DFT results

the aqueous cleavage of the Si-O bond of Si(CH2CH2CF3)(CH3)2-OSiH3 (a cluster model of a silylated oxide or low-k film) by water, 3 further explicit waters, in pure water, associative path by ωB97M-V/C-PCM//B3LYP-D4 (remark: this method missed its lab check) => relative Gibbs energy of the pre-reactive complex (25 °C, separated reactants as zero) 33.4 kJ mol⁻¹, Gibbs free energy of the first transition state (Si-O bond formation) relative to the separated reactants at 25 °C 148.3 kJ mol⁻¹, free energy ΔG of the reaction intermediate referenced to infinitely separated reactants (adduct, 25 °C) 143.8 kJ mol⁻¹, ΔG_TS2 (Si-O breaking + H transfer, T = 25 °C, relative to the free reactants) 149.0 kJ mol⁻¹, free energy of the product complex with respect to the isolated reactants at 25 °C 33.0 kJ mol⁻¹
CH₃NCH₂/D0_23-ZrAl₃(110) (Al-terminated) by rev-vdW-DF2 (remark: this method missed its lab check) => adsorption energy, with more negative values meaning stronger binding -1.59 eV, formation energy referenced to gas-phase CH₄, NH₃ and H₂ 1.51 eV
amorphous oxide with a metal composition of In:Ga:Zn = 1:4:1, Ga atom (with a share of the trapped electrons; neighbours O at 1.84, 1.92 and 2.01 Å; nearest metal In at 2.61 Å; 2.63 Å from the defect) at interstitial H (charge -1; as a hydroxyl; nearest metals Ga at 2.5 Å, Ga at 2.6 Å, In at 2.8 Å, Ga at 2.8 Å and Ga at 3.6 Å) by DFT-r2SCAN (remark: not checked against measurements; a learned potential made the glass; metals trap two of the electrons, and in HSE06 such forms are almost never as stable as charge +1; without the cell's charged background, about 0.2 eV higher per unit of positive charge; with the core hole its sign may differ) => Ga 1s BE shift (initial state only) vs. mean Ga BE of the defect-free film -0.07 eV, initial-state ΔBE(Ga 1s) vs. the same atom without the defect -0.04 eV
fluorinated m-HfO₂(1̄11), F areal density 18.3 × 10¹⁴ cm⁻², reaction Hf* + 4 F* + 3 SiCl4(g) → Hf vacancy + HfFCl3(g) + 3 SiFCl3(g) at a top Hf atom (originally bonded to 6 F; already out on the surface, 6.3 Å from its lattice site), after surface restructuring, in a cell of 1.31 nm² by ωB97M-V//r2SCAN+rVV10 (remark: r2SCAN+rVV10 missed its lab check on which materials etch; the surface has many rebuilt forms, and lower ones may exist; the surface is metastable, as it has a lower form) => overall reaction energy per atom removed 1.58 eV
reaction Ru(dmbd)* → Ru(CH3C(CH)C(CH2)CH3)* + H* on Al/Ru-terminated RuAl(110), dmbd: 2,3-dimethylbutadiene by optB88-vdW//rev-vdW-DF2 (remark: the same calculation in rev-vdW-DF2 missed its lab check; the barrier may be too low, as DFT didn't follow the whole path) => transition-state energy relative to the adsorbed reactant 0.86 eV
pristine β-Si₃N₄(0001), Ti atom (bonded to 4 N, and to N of the surface) of intact adsorbed Ti(NMe2)4, coverage 0.67 × 10¹⁴ cm⁻² by r2SCAN on r2SCAN+rVV10 geometries (remark: the surface is metastable, as it has a lower form; at best metastable, as a reacted form is lower) => net Bader charge of the titanium atom in the ground state 2.01 e
monoclinic hafnium(IV) oxide, W-Lu pair (W(Hf)–Lu(Hf)), charge +1, atom: W with 7 O at 1.86 to 2.21 Å, part of the defect by r2SCAN ΔSCF (remark: such values missed their lab check, which had only other elements) => W 4f core-level binding energy shift relative to substitutional W on the Hf site in charge state +2 -0.27 eV, W 4f initial-state CLS vs. W_Hf (q = +2) -0.28 eV, final-state contribution to the W 4f core-level shift relative to W on the Hf site in charge state +2 0.01 eV
CH₃CH(CH₃)OH* dissociating to CH₃C(CH₃)OH* + H* on Ru(0001) at 1.9 chd/nm², 1.59 nm² cell, chd: 1,3-cyclohexadiene by r2SCAN+rVV10//rev-vdW-DF2 (remark: the same calculation in rev-vdW-DF2 missed its lab check on clean surfaces' barriers; any barrier to entering the layer is left out) => transition-state energy referenced to the vapor-phase reactant -0.01 eV
CuAu-I ordered InGaAs₂, As on the Ga site, spin magnetic moments of 0 and 1 μB in charge states +2 and +1, respectively by DD-r2SCAN => mass-weighted structural difference ΔQ = (Σ m_i ΔR_i²)^½ between charge states +2 and +1 2.15 amu^½ Å, largest atomic displacement between the +2 and +1 charge states 0.10 Å
Mg-doped InSb (F-43m, 2.3×10²⁰ cm⁻³, 1.56% of In sites substituted), ordered neutral dopants, lattice constants fixed at pristine r2SCAN+rVV10 values by DFT-r2SCAN (remark: not checked against measurements) => SOC-induced change in E_VBM − E_F (undoped host, rigid-band approximation, same hole concentration) 0.124 eV
As-doped ZnTe (F-43m, 5.6×10²⁰ cm⁻³, 3.12% of Te sites substituted), periodic dopant array, charge state q = 0, cell fixed to the undoped r2SCAN+rVV10 lattice, no SOC by DFT-r2SCAN (remark: the same calculation in HSE06 missed its lab check) => computed energy gap change of the dopant-free host with an equal number of holes in a homogeneous neutralizing background 0.010 eV, blue shift of the absorption edge of the undoped host at the same hole concentration in jellium 0.300 eV, hole effective mass from the plasma frequency (undoped host in jellium, same p) 0.525 m0, bare plasma frequency ω_p of the pristine host at equal hole density in a uniform neutralising background 1.21 eV
amorphous oxide with a metal composition of In:Ga:Zn = 2:1:2, Zn atom (bonded to 4 O; 3.93 Å from the defect) at an O vacancy with one H 2.2 Å away (charge -1; as H on metal; the missing O was bonded to 1 In and 3 Zn; the metals nearest to the vacant site are Zn at 1.5 Å, In at 1.9 Å, Zn at 2.4 Å, Zn at 2.5 Å and Zn at 3.7 Å) by LAK on r2SCAN geometries (remark: such values missed their lab check; a learned potential made the glass; metals trap two of the electrons, and in HSE06 such forms are almost never as stable as charge +1) => ⁶⁷Zn NQCC (C_Q) 14.6 MHz
H–Si(100)(2×1) with one Si–H bond per dimer atom, band of the C-H stretch of CH bonded to two C (2 modes per cell) at the reacting site after the step Si-H* + Ir(acac)3 → Si-Ir(acac)2* + Hacac, supercell cross-section 1.2 nm² by DFT-PBEsol (remark: not checked against measurements; the product may have lower forms) => integrated IR absorption intensity per cell, polarised along the surface normal 2.0 km/mol
clean Ir(111), band of the umbrella of CH3 bonded to N (mixed with the antisymmetric deformation of CH3 bonded to Si; 2 modes per cell) at the reacting site after the step SiMe3* → SiMe2* + Me* (earlier: SiMe3(NMe2) dissociates at its bond to NMe2), supercell cross-section 1.0 nm² by r2SCAN+rVV10 (remark: such values missed their lab check in r2SCAN+rVV10; the product may have lower forms) => ω_harm (intensity-weighted mean) 1438 cm^-1, harmonic frequency with H replaced by D 1104 cm^-1
amorphous Ta3N5, reaction Ta-N + CH3OH → Ta-OCH3 + H-N of one molecule with one Ta-N bond, at one 2.11 Å bond picked for a low transition state, with the attacked Ta bonded to 6 N, and the leaving N to 4 Ta at angles of 95°, 119° and 148° to the bond, with the molecule beside it, before it reacts by r2SCAN+rVV10 (remark: a learned potential made the glass; other bonds change too) => Bader charge on Ta at the site of attack 2.65 e, Bader charge q(N) of the leaving atom -1.48 e, partial charge (Bader) on the molecule's O -1.23 e, Bader effective charge of the H atom that undergoes transfer 0.63 e
reaction Al(acac)I* → AlI* + acac* on Al/Cu-terminated η2-CuAl(001) (axes b < c < a), acac: acetylacetonate by rev-vdW-DF2 (remark: this method puts whole depositions too far uphill) => ΔE of reaction with adsorbates at infinite separation 1.01 eV